First-principles data

Compound, Case, Method, Remark, "Formation energy (gas-phase references: HI, SiH4, H2) [eV]"
"SiHI2/NiSi(111) (Ni/Si termination, Cp precoverage 1.9 nm⁻²)", 1.54 nm² cell, rev-vdW-DF2, this method missed its lab check on clean surfaces, -2.91